DFT results

NaAgPbSe2 (space group P2/c) was studied in HSE06 hybrid DFT, where its E_f equals -0.61 eV atom⁻¹.

K2PdNiH6 (space group P-3m1) was studied in TPSS (remark: doubtful: it includes the strain energy of another functional's geometry), where its E_f equals -0.14 eV atom⁻¹.

Within PET-OMat-S (machine-learned potential), Lu4FeMg3 (space group P4/mmm) is found to have an E_f of -0.03 eV atom⁻¹.

Ag3BiTe4 (space group C2/m) was studied in r2SCAN meta-GGA, where its E_f equals -0.10 eV atom⁻¹.

Within HSE06+D3(BJ), Ag2HfCl6 (space group R-3) is found to have an E_f of -1.40 eV atom⁻¹.

TaMn4Al3 (space group P4/mmm) was studied in rSCAN (remark: doubtful: it includes the strain energy of another functional's geometry), where its E_f equals -0.21 eV atom⁻¹.

Within GGA-PBEsol, CoRh2Se2S2 (space group Imma) is found to have an E_f of -0.46 eV atom⁻¹.

YIn2AlP4 (space group I4/mmm) was studied in r2SCAN meta-GGA, where its E_f equals -0.52 eV atom⁻¹.

Within MACE-MPA-0 (machine-learned potential), In2GaP2As (space group Cm) is found to have an E_f of -0.28 eV atom⁻¹.

TlInZn2Bi2 (space group Cm) was studied in r2SCAN meta-GGA (remark: doubtful: it includes the strain energy of another functional's geometry), where its E_f equals 0.13 eV atom⁻¹.

Within BEEF-vdW, Mo2In2C (space group P63/mmc) is found to have an E_f of 0.01 eV atom⁻¹.

Mn5Fe (space group Amm2) was studied in MACE-MPA-0 (machine-learned potential), where its E_f equals -0.04 eV atom⁻¹.

Au2CdGeTe4 (space group Amm2) was studied in SCAN (remark: doubtful: it includes the strain energy of another functional's geometry), where its E_f equals -0.12 eV atom⁻¹.

AuInSe2 (space group R-3m) was studied in vdW-DF2, where its E_f equals -0.32 eV atom⁻¹.

BaCaLi2Bi4 (space group Imma) was studied in GGA-PBEsol, where its E_f equals -0.57 eV atom⁻¹.

ordered Hf0.5Zr0.5IrCoPb (space group P-4m2) was studied in DFT-LDA (remark: doubtful: it includes the strain energy of another functional's geometry), where its E_f equals -0.20 eV atom⁻¹.

Within DFT-LDA, Sr2Ti2Bi2OF2 (space group I4/mmm) (remark: doubtful: it includes the strain energy of another functional's geometry) is found to have an E_f of -2.34 eV atom⁻¹.

Within GGA-PBEsol, BaAg2AlS4 (space group I-42m) is found to have an E_f of -0.97 eV atom⁻¹.

Sc2Zn3Si (space group Fmmm) was studied in HSE06 hybrid DFT, where its E_f equals -0.48 eV atom⁻¹.

SrPt2Zn3 (space group Cmcm) was studied in GGA-PBEsol, where its E_f equals -0.58 eV atom⁻¹.

CrNiF6 (space group R-3) was studied in GGA-PBEsol, where its E_f equals -2.17 eV atom⁻¹.

Within r2SCAN meta-GGA, Ti3Ni2Cu2Al (space group Pmm2) (remark: doubtful: it includes the strain energy of another functional's geometry) is found to have an E_f of -0.27 eV atom⁻¹.

Ag2HgGeS2Te2 (space group Aem2) was studied in GGA-PBEsol, where its E_f equals -0.12 eV atom⁻¹.

ordered LuSe0.8S0.2 (space group I4/mmm) was studied in r2SCAN meta-GGA, where its E_f equals -1.84 eV atom⁻¹.